When Bi on Cd's site in zinc-blende CdTe in F-43m (charge +1) is calculated with DFT-r2SCAN (remark: such values missed their lab check, which had only other elements), the Te 3d binding-energy shift from the defect-free crystal in the initial-state approximation (average of 4 atoms 3.0 Å from the defect center) is 0.51 eV and the Cd 3d binding-energy shift from the defect-free crystal in the initial-state approximation (average of 11 atoms 4.7 Å from the defect center) is 0.29 eV.